Calculated properties

compound & space group & method & remark & result \\
\hline
rhombohedral Sc2Co2Zn15 & R-3m, rhombohedral & r2SCAN & - & nearest neighbours (Co–Co) 2.42 Å; nearest neighbours (Zn–Zn) 2.48 Å; nearest neighbours (Sc–Co) 2.92 Å \\
LiPbCeBr6 & P-31c & r²SCAN+U & - & electron density of states mass 20 m_e; effective density of conduction states at 300 K 2.2e+21 per cm³; distance to the next conduction band of its spin 0.00 eV; distance to the conduction bottom of the other spin 0.78 eV; hole density of states mass 25 m_e; effective density of valence states at 300 K 3.2e+21 per cm³ \\
triclinic CuZnP2O7 & P-1, triclinic & r²SCAN+U & - & mean field temperature 23 K; Curie Weiss temperature -23 K; magnon bandwidth 12 meV; fastest magnon speed 8.5 km/s; slowest magnon speed 0.08 km/s \\
monoclinic La2YC6 & C2/m, monoclinic & r2SCAN & - & bulk modulus 103 GPa \\
monoclinic Tm5As2O10Cl & C2/m, monoclinic & HSE06 & 4f levels left out & computed band gap 4.1 eV \\
tetragonal K4CuNp3O12 & I4/mmm, tetragonal & r2SCAN & - & net moment 0.1 μB per atom \\
Y3Al3Si2 & Cmcm & r2SCAN & - & bulk modulus 79 GPa \\
monoclinic CoV2S4 & C2/m, monoclinic & r2SCAN & - & Curie Weiss temperature -322 K \\
tetragonal Fe5AlSi4 & P4/mmm, tetragonal & r2SCAN & - & unscreened plasma energy of free electrons 4.09 eV; least unscreened plasma energy over polarisations 3.34 eV; sunlight absorbed by an opaque piece 54 %; daylight through a 10 nm film 24 %; mean interband ε2 from 800 to 2500 nm 8.1 \\
trigonal CsKSn2Bi2 & P3m1, trigonal & r²SCAN+rVV10 & - & mean Bader basin volume (Cs) 41.8 Å³; mean Bader basin volume (K) 24.0 Å³; mean Bader basin volume (Sn) 41.5 Å³; mean Bader basin volume (Bi) 46.2 Å³ \\
monoclinic Li3PaI7 & Cm, monoclinic & r²SCAN+rVV10 & - & electron mass (at 5° from the normal to the ab plane) 8.6 m_e; electron mass (along b) 25 m_e \\
cubic La21Mn8Si7C12 & Fm-3m, cubic & r2SCAN & - & magnetisation 0.13 T; spin polarisation at Fermi level -34 % \\